FePt₂Ni intermetallic (P4/mmm, #123), point defect Cd(Fe), sublattice concentration 1/8
functional: HSE
N(E) within ~0.4 eV of EF: 0.260 states/eV per atom
degree of spin polarisation around EF: -28.80 %
net spin magnetization integrated over the cell: 39.41 μB
maximum spin magnetic moment on a single atom: 3.751 μB

GaSe₄Ta₄Te₄ (F4̄3m, #216), point defect Al(Ga), sublattice concentration 1/4
functional: BEEF-vdW
remark: doubtful: it includes the strain energy of another functional's geometry
ΔE_sub: -0.19 eV

GaIn₃Se₃Te (Pm, #6)
functional: LDA
remark: doubtful: the gap is so narrow that the bands may be inverted
CBM effective mass: 0.06 m0

Al2Ge2O7 (P21/c), (010) surface, 9.6 Å film
functional: LDA
ionization energy: 8.01 eV

C₂NP₃Zn₂ (Cc, #9)
functional: HSE
E_f: 0.35 eV per atom

Cd₆MgSeTe₆ (R3m, #160)
functional: PET-OMat-S (machine-learned potential)
compression modulus: 36 GPa

RhPt₂Sn₄ intermetallic (R3̄m, #166), (101̄1) facet, 10.9 Å thick layer
functional: GGA-PBEsol
remark: doubtful
N(E) within ~0.2 eV of EF: 0.445 states/eV per atom

magnesium titanium fluoride (MgTiF₆) (R3̄, #148), point defect Ga(Ti), sublattice concentration 1/4
functional: r2SCAN+D3(BJ)-ATM
net spin magnetization integrated over the cell: 1 μB
maximum spin magnetic moment on a single atom: 0.141 μB